At the DFT-PBEsol level, zinc blende AlN with Li on 4.17% of the cation sites and Ti on 8.33% of the cation sites (stress-free, one quasi-random Al42Ti4Li2N48 cell) (remark: not checked against measurements) shows an energy relative to the wurtzite phase of 77.4 meV per formula unit.